Simulation summary

| Formula | Space group | Case | Functional | Surface energy [J/m²] |
|---|---|---|---|---|
| Ti2WSi6 | C222 | (001) surface, 12.9 Å film | PET-MAD-S 1.6 (machine-learned potential) | 1.83 |